According to PBEsol+DMFT, titania-II (Pbcn, No. 60) (-0.5% biaxial strain parallel to (001)) has a long-time d-shell moment in the paramagnet (maximum over sites) of 0.000 μB and a largest instantaneous d-shell moment m_inst of 1.155 μB. At the DFT-PBEsol level, copper indium telluride (I-42d, No. 122) shows a lowest q = 0 optical phonon frequency ν_opt (minus sign if imaginary) of 48.09 cm-1.